First-principles data

PET-OMat-S+D3(BJ) (machine-learned potential) gives C₃H₅N₅ [P2₁/c, monoclinic] (at 1 GPa) (remark: without LO-TO splitting) a highest zone-center phonon of 3094 cm-1.

PET-OMat-S (machine-learned potential) predicts that Ni₉AuSn₂ [P4/mmm, tetragonal] (remark: without LO-TO splitting) has a highest zone-center phonon of 249 cm-1.

PET-MAD-S 1.6+D3(BJ) (machine-learned potential) gives InGa₂Al₃Sb₆ [R3, rhombohedral] (remark: without LO-TO splitting) a highest zone-center phonon of 320 cm-1.

HSE06 gives Ni₂W₂Si₃Ge [P4mm, tetragonal] (remark: without LO-TO splitting) a highest zone-center phonon of 337 cm-1.

PBEsol predicts that RbAuSe [Cmcm, orthorhombic] (-2% biaxial strain in the (001) plane) (remark: without LO-TO splitting) has a highest zone-center phonon of 235 cm-1.

PET-OMAD-S (machine-learned potential) predicts that Ga2BPAs2 [Imm2] (remark: without LO-TO splitting) has a highest zone-center phonon of 612 cm-1.

MACE-MPA-0 (machine-learned potential) gives GaAl4N2As3 [I-4m2] (remark: doubtful: it relaxed to a cell whose proportions differ from the given one's by over 8%; without LO-TO splitting) a highest zone-center phonon of 519 cm-1.

HSE06 predicts that PtNi₂Cu₂Al₅ [P4mm, tetragonal] (remark: without LO-TO splitting) has a highest zone-center phonon of 361 cm-1.

PBEsol gives CoCu [P-3m1, trigonal] (remark: without LO-TO splitting) a highest zone-center phonon of 288 cm-1.

PBEsol predicts that CsLaCdSe₃ [Cmcm, orthorhombic] (remark: without LO-TO splitting) has a highest zone-center phonon of 197 cm-1.

PET-OMat-S (machine-learned potential) predicts that CoVO₄ [Cmmm, orthorhombic] (remark: without LO-TO splitting) has a highest zone-center phonon of 689 cm-1.

PET-OMat-S (machine-learned potential) gives AgYTe₂ [I-42d, tetragonal] (remark: without LO-TO splitting) a highest zone-center phonon of 174 cm-1.

PET-OMat-S (machine-learned potential) predicts that LuNi2Si3 [I4/mmm] (remark: without LO-TO splitting) has a highest zone-center phonon of 460 cm-1.

MACE-MPA-0 (machine-learned potential) predicts that HfPdRuGa [F-43m, cubic] (remark: without LO-TO splitting) has a highest zone-center phonon of 161 cm-1.

SevenNet-l3i5 (machine-learned potential) gives IrTaO4 [P2/c] (remark: without LO-TO splitting) a highest zone-center phonon of 758 cm-1.

SevenNet-0 (machine-learned potential) gives La₂PbSnO₆ [R3, rhombohedral] (remark: without LO-TO splitting) a highest zone-center phonon of 526 cm-1.

MACE-MPA-0 (machine-learned potential) predicts that W₂RhNi₈ [C2/m, monoclinic] (remark: without LO-TO splitting) has a highest zone-center phonon of 239 cm-1.

HSE06 gives NiAs-type TiSe (remark: without LO-TO splitting) a highest zone-center phonon of 279 cm-1.

HSE06 predicts that SrMg₂Zn₂ [I4/mmm, tetragonal] (remark: without LO-TO splitting) has a highest zone-center phonon of 234 cm-1.

PBEsol predicts that Zr₃Ir [Pm-3n, cubic] (remark: without LO-TO splitting) has a highest zone-center phonon of 255 cm-1.

PET-MAD-S 1.6 (machine-learned potential) gives InGa₃P₃Sb [P3m1, trigonal] (remark: without LO-TO splitting) a highest zone-center phonon of 376 cm-1.

PET-OMAD-S (machine-learned potential) gives Mg3ZnHg2S4Se2 [P1] (remark: without LO-TO splitting) a highest zone-center phonon of 351 cm-1.

MACE-MPA-0 (machine-learned potential) gives CoMo₂Ni₃GeSi₅ [P4mm, tetragonal] (remark: without LO-TO splitting) a highest zone-center phonon of 345 cm-1.

PET-OMAD-S (machine-learned potential) predicts that Nb₄InSnC₂ [P-6m2, hexagonal] (remark: without LO-TO splitting) has a highest zone-center phonon of 637 cm-1.